Crystal; System; Method; Remark; Result
the gas-phase dissociative electron attachment e⁻ + CoCp(CO)(NCMe) → Co(CO)(NCMe) + Cp⁻; NCMe: acetonitrile; PBE0-D3(BJ)//ωB97X-D3(BJ); "not checked against measurements; a ground state's spin is unsure"; thermodynamic threshold energy at 0 K 0.94 eV
low quartz SiO2(0001) with 9.7 F per square nanometre; "etch step (*O)SiF3 + Cl(g) → *O• + SiClF3(g) (Cl• breaking the last Si-O back bond, from the Si side; once the site has reacted with 1 HF), cell area 1.44 nm²"; transition-state theory on RPBE//r²SCAN+rVV10; "r2SCAN+rVV10 missed its lab check on barriers; semilocal DFT tends to lower or remove radicals' barriers; without the halogen atom's spin-orbit coupling"; "log10 of the rate in s⁻¹ at which a free site reacts over the barrier with the gas at 1 Torr, 25 °C -16.3; log10 of the rate in s⁻¹ at which a free site reacts over the barrier with the gas at 1 Torr, 250 °C -7.5; log10 of the rate in s⁻¹ at which a free site reacts over the barrier with the gas at 1 Torr, 600 °C -2.8"
hexafluoroacetylacetone (enol) adsorbed on bare hexagonal La2O3(0001); not dissociated, surface concentration 0.83E14 cm-2; r²SCAN+rVV10; -; "Bader charge on the adsorbate (net, positive for electron loss) -0.37 e; adsorption-induced vacuum level shift 0.67 eV"
reaction (Cp)* → cyclo[CCHCHCHCH]* + H* on Si/Ti-terminated C54-TiSi2(131) (axes a < b < c); -; harmonic transition-state theory on RPBE//rev-vdW-DF2; -; "decadic logarithm of the forward rate coefficient in s⁻¹ at 200 °C -3.3; decadic logarithm of the forward rate coefficient in s⁻¹ at 300 °C -0.5; decadic logarithm of the forward rate coefficient in s⁻¹ at 400 °C 1.4; log10(k_rev/s⁻¹) at 300 °C, per site at unit coverages 1.9"